First-principles data

- trigonal ZnCdTe₂ (#156), +3% biaxial strain in the (0001) plane: LDA energy relative to the unstrained cell 14.63 meV/atom, mean in-plane stress, positive in tension 2.468 GPa
- trigonal MoTaHfC₃ (#164), at 5 GPa: r2SCAN lattice constant a 3.162 Å, lattice constant c 15.40 Å, density 12.24 g/cm³, mean distance to the nearest neighbour 2.213 Å, shortest distance from C to its first shell of neighbours 2.167 Å, longest distance from C to its first shell of neighbours 2.297 Å